First-principles data

| crystal | space group | system | functional | remark | Si 2p ΔBE (initial state, defective minus perfect crystal, 2-atom average at 2.0 Å from the defect center) [eV] | Si 2p binding energy shift relative to defect-free bulk in the initial-state approximation (single atom 2.6 Å from the defect centre) [eV] | Si 2p binding energy shift relative to defect-free bulk in the initial-state approximation (single atom 2.7 Å from the defect centre) [eV] | Si 2p ΔBE (initial state, defective minus perfect crystal, 2-atom average at 3.2 Å from the defect center) [eV] | Si 2p binding energy shift relative to defect-free bulk in the initial-state approximation (single atom 3.4 Å from the defect centre) [eV] | Si 2p ΔBE (initial state, defective minus perfect crystal, 3-atom average at 3.9 Å from the defect center) [eV] |
|---|---|---|---|---|---|---|---|---|---|---|
| diamond cubic Si | Fd3̄m | Niᵢ-N_Si pair, charge +1 | r2SCAN | such values missed their lab check; one k-point can split like atoms by about 0.3 eV; the frozen core may make Si's shifts 10 to 20% too large | 1.25 | 0.61 | 1.20 | 0.47 | 0.44 | 0.19 |